First-principles data

## defect chalcopyrite Al2CdTe4
HSE06 with spin-orbit coupling results
HSE06 valence-band split-off gap Δso: 0.901 eV
VBM spin splitting (HSE06): 0.000 meV
HSE06 Rashba coefficient αR at the VBM: 0.04 eV Å
valley splitting energy at the top of the valence band with the HSE06 hybrid functional: 0.000 meV